First-principles data

| Formula | Space group | System | Theory | Remark | Result |
|---|---|---|---|---|---|
| CoSi | P213 | B migration by the interstitial mechanism | r2SCAN+rVV10 on rescaled r2SCAN geometries | not checked against measurements | migration energy for three-dimensional diffusion excluding zero-point energy 1.66 eV; 3D diffusion barrier with r2SCAN zero-point correction 1.62 eV |
| Hf | P63/mmc | C migration by the interstitial mechanism | PBEsol on rescaled r2SCAN geometries | the same calculation in r2SCAN missed its lab check on diffusivities | migration energy for three-dimensional diffusion excluding zero-point energy 2.75 eV; 3D diffusion barrier with r2SCAN zero-point correction 2.72 eV |
| AuAl2 | Fm-3m | diffusion of interstitial bromine | PBEsol on rescaled r2SCAN geometries | not checked against measurements; the lowest interstitial has a host atom off its site, which may take a high barrier to reach; in the undisturbed crystal it would dissolve less, bind to vacancies much more strongly and perhaps move faster; the barrier differs much at the rougher settings that chose the path; reaching this path from the most stable site may cost more | migration energy for three-dimensional diffusion excluding zero-point energy 0.57 eV; 3D diffusion barrier with r2SCAN zero-point correction 0.57 eV |
| NbSi2 | P6_222 | diffusion of interstitial phosphorus, the diffusing phosphorus pushes a host silicon atom off its site and takes its place along the way | r2SCAN+rVV10 on rescaled r2SCAN geometries | not checked against measurements | migration energy for three-dimensional diffusion excluding zero-point energy 0.97 eV; 3D diffusion barrier with r2SCAN zero-point correction 0.95 eV |
| Re | P6_3/mmc | diffusion of interstitial fluorine | PBEsol on rescaled r2SCAN geometries | not checked against measurements; reaching this path from the most stable site may cost more | migration energy for three-dimensional diffusion excluding zero-point energy 1.52 eV; 3D diffusion barrier with r2SCAN zero-point correction 1.49 eV |
| IrO2 | P4_2/mnm | diffusion of interstitial nitrogen, at the energy minimum N displaces one O atom and sits on its lattice site | r²SCAN | not checked against measurements | migration energy for three-dimensional diffusion excluding zero-point energy 2.40 eV; activation barrier for 3D migration including zero-point vibrational energy 2.33 eV |
| Ta | Im-3m | diffusion of interstitial nitrogen | PBEsol on rescaled r2SCAN geometries | the same calculation in r2SCAN missed its lab check on diffusivities | migration energy for three-dimensional diffusion excluding zero-point energy 1.51 eV; 3D diffusion barrier with r2SCAN zero-point correction 1.48 eV |
| Mo2C | Pbcn | diffusion of interstitial chlorine | r²SCAN | not checked against measurements; the lowest interstitial has a host atom off its site, which may take a high barrier to reach; in the undisturbed crystal it would dissolve less, bind to vacancies more strongly and perhaps move faster; the small cell strains the saddle, raising its energy; reaching this path from the most stable site may cost more | migration energy for three-dimensional diffusion excluding zero-point energy 2.33 eV; activation barrier for 3D migration including zero-point vibrational energy 2.33 eV |
| Zr | P6_3/mmc | diffusion of interstitial carbon | RPBE on rescaled r2SCAN geometries | the same calculation in r2SCAN missed its lab check on diffusivities | migration energy for three-dimensional diffusion excluding zero-point energy 2.28 eV; 3D diffusion barrier with r2SCAN zero-point correction 2.24 eV |
| WN | Pm-3m | diffusion of interstitial helium | PBEsol on rescaled r2SCAN geometries | not checked against measurements; a lower path may have been missed | migration energy for three-dimensional diffusion excluding zero-point energy 5.22 eV; 3D diffusion barrier with r2SCAN zero-point correction 5.19 eV |
| OsAl | Pm-3m | diffusion of interstitial helium | RPBE on rescaled r2SCAN geometries | not checked against measurements | migration energy for three-dimensional diffusion excluding zero-point energy 0.65 eV; 3D diffusion barrier with r2SCAN zero-point correction 0.65 eV |
| ZrSi2 | Cmcm | diffusion of interstitial oxygen | RPBE on rescaled r2SCAN geometries | not checked against measurements; an unconverged hop may be higher | migration energy for three-dimensional diffusion excluding zero-point energy 1.23 eV; 3D diffusion barrier with r2SCAN zero-point correction 1.21 eV |
| V2AlC | P6_3/mmc | diffusion of interstitial oxygen | RPBE on rescaled r2SCAN geometries | not checked against measurements | migration energy for three-dimensional diffusion excluding zero-point energy 5.24 eV; 3D diffusion barrier with r2SCAN zero-point correction 5.23 eV |
| Mo3Al | Pm-3n | diffusion of interstitial boron | RPBE on rescaled r2SCAN geometries | not checked against measurements | migration energy for three-dimensional diffusion excluding zero-point energy 0.57 eV; 3D diffusion barrier with r2SCAN zero-point correction 0.53 eV |
| Ti5Si3 | P6_3/mcm | diffusion of interstitial fluorine | PBEsol on rescaled r2SCAN geometries | not checked against measurements | migration energy for three-dimensional diffusion excluding zero-point energy 4.23 eV; 3D diffusion barrier with r2SCAN zero-point correction 4.23 eV |
| TaSi2 | P6_222 | diffusion of interstitial oxygen | PBEsol on rescaled r2SCAN geometries | not checked against measurements; reaching this path from the most stable site may cost more | migration energy for three-dimensional diffusion excluding zero-point energy 0.61 eV; 3D diffusion barrier with r2SCAN zero-point correction 0.60 eV |
| TiSi2 | Cmcm | diffusion of interstitial boron, the diffusing boron pushes a host silicon atom off its site and takes its place along the way | PBEsol on rescaled r2SCAN geometries | not checked against measurements; one hop wasn't confirmed by a DFT saddle, so a barrier may be higher; reaching this path from the most stable site may cost more | migration energy for three-dimensional diffusion excluding zero-point energy 1.74 eV; 3D diffusion barrier with r2SCAN zero-point correction 1.68 eV |
| ZrB2 | P6/mmm | diffusion of interstitial oxygen | r²SCAN | not checked against measurements | migration energy for three-dimensional diffusion excluding zero-point energy 1.20 eV; activation barrier for 3D migration including zero-point vibrational energy 1.17 eV |
| W | Pm-3n | He migration by the interstitial mechanism | PBEsol on rescaled r2SCAN geometries | not checked against measurements | migration energy for three-dimensional diffusion excluding zero-point energy 0.11 eV; 3D diffusion barrier with r2SCAN zero-point correction 0.10 eV |